Crystal & Method & Singlet energy relative to the triplet [eV] \\
\hline
3C-SiC:VV⁰ (back atom: Ge) at ε = (−2, +2, −2)% & r2SCAN energies of spin-polarised determinants & 0.16 \\